Simulation summary

amorphous InGaZnO4 generated with a cooling rate of 3 K/ps, O atom (of a hydroxyl; neighbours In at 2.12 Å (which has 6 O), In at 2.14 Å (6 O); H at 0.980 Å; 0.98 Å from the defect) at interstitial H (charge +1; as a hydroxyl; nearest metals Ga at 2.5 Å, Ga at 2.5 Å, In at 2.7 Å, In at 2.7 Å and In at 3.0 Å) / r²SCAN (remark: such values missed their lab check; a learned potential made the glass) / ¹⁷O NMR quadrupolar coupling parameter C_Q: -5.93 MHz / asymmetry ηQ of the quadrupole coupling tensor: 0.83